| compound | space group | system | theory | mean clamped-ion dielectric constant | static refractive index n(0) averaged over directions | experiment |
|---|---|---|---|---|---|---|
| GeSe2 | I-42d | -3% biaxial strain in the (110) plane | r2SCAN+D3(BJ)-ATM | 6.688 | 2.586 | unstrained GeSe2 (phase not stated): refractive index 3.32 (at 589 nm, greatest principal value) |